DFT results

[PBEsol] Cd4SnSe5 [I4/mmm]: cell volume per atom = 23.1 Å^3/atom